Task: estimate the PBEsol on HSE06 geometries result for Ti incorporated on the Hf sublattice (Ti_Hf) in hafnium oxide [Pca21] (charge -2, spin 1, about C1 symmetry, nucleus: Hf with 7 O at 2.06 to 2.23 Å, 3.38 Å from the atom with the most spin) (remark: the electron may be partly the host's own).
Answer: net unpaired spin inside the atomic Voronoi polyhedron 0.023 electrons

Q: What does r2SCAN on HSE06 geometries give for Be incorporated on the Si sublattice neighboring Ti incorporated on the Si sublattice (Be_Si–Ti_Si) in 4H-silicon carbide (4H polytype, charge -1, spin 1/2, on the hexagonal site of Si and the quasi-cubic site of Si, about C1 symmetry, nucleus: C with 4 Si at 1.89 to 1.90 Å, 2.96 Å from the atom with the most spin)?
A: The net unpaired spin inside the atomic Voronoi polyhedron is 0.058 electrons.